TaMoS₃Se (P3m1, no. 156), arsenic on the sulfur site (As(S)) (site 2 of 3), 8.33% As by r2SCAN (remark: doubtful: the cells may differ in a second way, such as a distortion that only some of them made, so their differences needn't come from the stated change) => density of states within about 0.4 eV of the Fermi level 0.410 states/eV per atom
RuPdGe₂ (Pmn2₁, no. 31), (010) face, 11.6 Å film by PW91 => work function 4.74 eV
NbZr₃O₈ (Pmm2, no. 25), neutral vacant oxygen site (Va(O)) (site 2 of 6), 24-atom cell by r2SCAN (remark: doubtful) => density of states within about 0.4 eV of the Fermi level 0.322 states/eV per atom
Re₂C (P6₃/mmc, no. 194), neutral carbon-on-rhenium antisite defect (C(Re)), 24-atom cell by PBEsol => density of states within about 0.4 eV of the Fermi level 0.359 states/eV per atom